Computed values

Compound, Space group, Case, observed, Theory, Remark, Result
TaWMo, -, "(100) film, about 8 Å thick (on the ordered crystal's own axes), with Nb for the outermost Mo", -, PBEsol, -, workfunction 4.07 eV
SbTe₂I(0 0 1) surface, Pmma, 5.7 Å slab, -, PBEsol, -, density of states within about 0.2 eV of the Fermi energy 0.353 states/eV per atom
Mg₂ZnO₃, -, "film with its surfaces parallel to the (001) planes, approximately 9 Å thick, {110} in cubic notation, with cadmium replacing the outermost magnesium", -, HSE06, -, theoretical band gap E_g 1.45 eV
GaAlP₂, P3m1, "neutral phosphorus-site vacancy (V(P)) (next to 3 Al and 1 Ga), cell size N_atoms = 36", -, WC, doubtful, total spin magnetic moment of the cell 0.247 μ_B; highest spin moment of any atom 0.061 μ_B
Si₃GeO₈, P1, -, -, MACE-MPA-0 (machine-learned potential), -, mixing energy relative to SiO₂ and GeO₂ in the P1 structure 4.910 meV atom⁻¹
AlBNP(112̄0) surface, P3m1, 4.8 Å slab, -, PET-OMat-S (machine-learned potential), -, specific surface energy 1.32 J/m^2
wurtzite indium monoantimonide(101̄0) surface, P6₃mc, 8.0 Å slab, InSb (F-43m): ionisation energy = 4.77 eV (photothreshold), PBEsol, -, IP 4.60 eV
In₃Ga₃Se₂Te₄, Cm, "isolated sheet, layer count 2", -, r2SCAN+D3(BJ), -, average distance from each atom to its closest neighbor 2.611 Å; thickness between the outermost atoms 13.03 Å; mean spacing of neighbouring layers 7.673 Å
brookite TiO2, Pbca, "(010) surface, 13.8 Å film", "TiO2 (brookite, Pbca): mean surface energy = 1 J/m² (calorimetry)", rSCAN, doubtful: it includes the strain energy of another functional's geometry, specific surface energy 1.21 J/m^2
Na₂BrCl(1 1 0) surface, P4/mmm, 14.4 Å slab, -, PBEsol, -, average distance from each atom to its closest neighbor 2.841 Å; height difference between the highest and lowest nuclei in the film 11.90 Å; minimum interatomic distance 2.744 Å
Sr₂ZrTiO₆, I4/m, "lanthanum dopant on a strontium site (La(Sr)), 1 out of 6", -, PBEsol, -, ΔE_sub -0.35 eV
cinnabar mercury(II) telluride(101̄0) surface, -, 11.0 Å slab, HgTe (F-43m): ionisation energy = 5.5 eV (photoelectric threshold), PBE, -, IP 5.12 eV
Cu₄Al₃(1 0 0) surface, C2/m, 12.7 Å slab, -, PET-OMAD-S (machine-learned potential), -, specific surface energy 1.61 J/m^2
CaMg₂Sb₂(0001) surface, P3̄m1, 7.6 Å slab, -, PBE, -, IP 4.03 eV
MnP-type nickel monogermanide(0 1 0) surface, -, 6.9 Å slab, -, r2SCAN, -, density of states within about 0.4 eV of the Fermi energy 0.486 states/eV per atom
fluorite-type cobalt disilicide(1 1 1) surface, -, 12.4 Å slab, CoSi2 (Fm-3m): work function = 4.4 eV (approximate mid-value of reported values), PBE, -, workfunction 5.02 eV